We ran optB88-vdW on Sr2SnO4 [P21/c] (+1.6% uniaxial strain along [010], other dimensions held) (remark: doubtful) and found that its hole mass (harmonic mean over directions) is 3.667 m_e. When Ba₂Ca₂SbBiSe [I4mm] is calculated with r2SCAN meta-GGA, the hole mass (harmonic mean over directions) is 0.460 m_e. When ordered ZnS₀.₅Se₀.₅ [P3m1] is calculated with PBEsol+SOC, the hole mass (harmonic mean over directions) is 0.302 m_e. When SrBaHf2O6 [P4/mmm] is calculated with rev-vdW-DF2 (remark: doubtful), the hole mass (harmonic mean over directions) is 1.251 m_e. When Cs₃K₂AgSb₂ [R-3m] (ε_biax = -1.2% in the (10-10) plane) is calculated with r2SCAN meta-GGA (remark: doubtful), the hole mass (harmonic mean over directions) is 1.221 m_e. When LiAgAlInS₄ [I-4] ([001], [100] shear strain component = +1.5%) is calculated with HSE06 hybrid DFT (remark: doubtful), the hole mass (harmonic mean over directions) is 1.485 m_e. We ran TASK on C24H16 [P21] (at 8 GPa) and found that its hole mass (harmonic mean over directions) is 1.083 m_e. We ran r2SCAN meta-GGA on Na₂LiCa₆N₃S₃ [C2/m] and found that its hole mass (harmonic mean over directions) is 0.607 m_e. When ScHf₂NbO₈ [I-4m2] is calculated with LMBJ, the hole mass (harmonic mean over directions) is 3.485 m_e. When CdPb₄Se₃Te₂ [Cm] is calculated with r2SCAN meta-GGA, the hole mass (harmonic mean over directions) is 0.198 m_e, the shear modulus (Hill average) is 21.44 GPa, the Young's modulus (Hill average) is 56.06 GPa, the Poisson's ratio (Hill average) is 0.307 and the longitudinal speed of sound in a polycrystal is 3.127 km/s. When ordered MgSn₀.₅Si₀.₅N₂ [I-42m] is calculated with EV93, the hole mass (harmonic mean over directions) is 1.455 m_e. We ran OFR2 on C14H14PtO16 [P-1] (remark: doubtful) and found that its hole mass (harmonic mean over directions) is 4.723 m_e. When C₆H₈N₁₀O₁₀ [P-1] (under 6 GPa) is calculated with rVV10 (remark: doubtful), the hole mass (harmonic mean over directions) is 2.276 m_e. We ran DFT (PBEsol) on MgGeAs₂ [I-42d] and found that its hole mass (harmonic mean over directions) is 0.133 m_e. We ran rVV10 on C₂H₆Cl₅SeTa [Cmc2₁] and found that its hole mass (harmonic mean over directions) is 3.477 m_e. We ran vdW-DF on AuZnI₃ [C2/m] (remark: doubtful) and found that its hole mass (harmonic mean over directions) is 1.001 m_e. We ran LAK on Hf₃S₅Te [P31m] and found that its hole mass (harmonic mean over directions) is 0.488 m_e. We ran rVV10 on C8H6BrN3O2 [P-1] (+2.4% biaxial strain in the (001) plane) and found that its hole mass (harmonic mean over directions) is 2.136 m_e, its energy relative to the unstrained cell is 1.057 meV/atom and its mean in-plane stress, positive in tension is 0.569 GPa. When alpha-KrF₂ [I4/mmm] is calculated with HSE06+D3 (remark: doubtful), the hole mass (harmonic mean over directions) is 4.168 m_e. When CdZn₅Se₄Te₂ [P31m] is calculated with r2SCAN meta-GGA, the hole mass (harmonic mean over directions) is 0.296 m_e. We ran EV93 on C3H2F6O4S2 [P21] (at 4 GPa) (remark: doubtful) and found that its hole mass (harmonic mean over directions) is 6.776 m_e. When Ca₃SrTa₂O₉ [P-3m1] is calculated with TPSS (remark: doubtful), the hole mass (harmonic mean over directions) is 1.808 m_e. When Li₂GeF₆ [P321] is calculated with HSE06 hybrid DFT (remark: doubtful), the hole mass (harmonic mean over directions) is 5.272 m_e. When ordered KTa₀.₅Nb₀.₅O₃ [Cm] (uniaxial ε_[001] = +2%, ε⊥ = 0) is calculated with r2SCAN meta-GGA (remark: doubtful), the hole mass (harmonic mean over directions) is 1.676 m_e.